Simulation summary

Within rev-vdW-DF2, out-diffusion of oxygen at the (100) face of tungsten (oxygen at 1.2 atoms/nm², resurfacing from the most favorable site at most 2.15 Å deep to the most favorable surface site) (remark: this method missed its lab check) is found to have an overall electronic energy barrier (w/o ZPVE) of 0.69 eV, a change in the energy barrier on including zero-point energy of 0.02 eV and a frequency prefactor evaluated at 300 °C of 2.4e+12 s⁻¹. Within HSE06+D3(BJ), a near-interface Al-Sn bond in amorphous Al2O3/SnO(001) (0.7 Å into the SnO from interface 1, total charge 0, reaction: Al-Sn + HF → Al-F + H-Sn) (remark: one path at one site in one model; may include a change elsewhere in the stack; more than one step, with one saddle converged; not checked against measurements) is found to have an activation barrier in the forward direction of 1.59 eV.